DFT results

Q: What does transition-state theory on r2SCAN+rVV10 (no better than guessing on published processes) give for the initial uptake of MoO2Cl2 after the inhibitor acetylacetone (enol) (100 Pa; a layer with a one-molecule gap in each cell wherever it stays) on pair of bare Pt(111) and, as its reference, amorphous HfO2 with 6.7 OH/nm² (precursor supplied at 10 Pa) (remark: this method missed its lab check on sticking probabilities; first steps on ideal surfaces, not a film's selectivity; one patch of a glass that a learned potential made; the limits are for a further step that takes 1 s or no time; this approach missed its lab check on selectivity; uptake on HfO2 is rough; uptake on Pt(111) may be too low)?
A: The lower limit of log10 of the uptake rate on Pt(111) over that on HfO2 (400 °C) is -3.4 and the upper limit of log10 of the uptake rate on Pt(111) over that on HfO2 (400 °C) is 0.1.